Simulation summary

According to HSE06, Bi adatom on free-standing monolayer 2H-MoSe2 (remark: lacks dispersion, which matters here; such sites, shapes and spins missed their lab check) has a shortest Bi–Se bond length, charge state 0 of 3.82 angstrom, a height of the Bi atom above the outermost atomic plane (q = 0) of 3.31 angstrom and a Bader charge of the Bi atom in charge state 0 of 0.07 e.